Simulation summary

Na2In2S3 (space group #12) was studied in RPBE, where its m_e* equals 0.27 m_0.